DFT results

Zr2NbB6 (P6/mmm) by r2SCAN meta-GGA -> average QTAIM charge of Zr 1.62 e, average QTAIM charge of Nb 1.45 e, average QTAIM charge of B -0.78 e
monoclinic C₃Co₃Nb₂V₄ (C2/c) by r2SCAN meta-GGA -> average QTAIM charge of Nb 1.34 e, average QTAIM charge of V 1.21 e, average QTAIM charge of Co -0.75 e, average QTAIM charge of C -1.75 e
MgTlP (R-3m) by r²SCAN+rVV10 -> average QTAIM charge of Mg 1.61 e, average QTAIM charge of Tl 0.35 e, average QTAIM charge of P -1.96 e
triclinic Mo₄Se₁₀Ta (P1) by r²SCAN+rVV10 -> average QTAIM charge of Ta 1.65 e, average QTAIM charge of Mo 1.06 e, average QTAIM charge of Se -0.59 e
tetragonal Au₅FrRb₄ (P4/mmm) by r2SCAN meta-GGA -> average QTAIM charge of Fr 0.77 e, average QTAIM charge of Rb 0.78 e, average QTAIM charge of Au -0.78 e
tetragonal Fr₄O₁₀Pa₃ (I4/mmm) by r2SCAN meta-GGA -> average QTAIM charge of Fr 0.86 e, average QTAIM charge of Pa 2.93 e, average QTAIM charge of O -1.22 e
tetragonal Mg₈Rh (I4/mmm) by r2SCAN meta-GGA -> average QTAIM charge of Rh -5.56 e
cubic AgF₆Fr₂Sc (Fm3̄m) by r2SCAN meta-GGA -> average QTAIM charge of Fr 0.94 e, average QTAIM charge of Ag 0.80 e, average QTAIM charge of Sc 2.22 e, average QTAIM charge of F -0.82 e